Cr$_3$Pt$_5$Ta$_4$ (Amm2); DFT (PBE); heat of formation: -0.31 eV/atom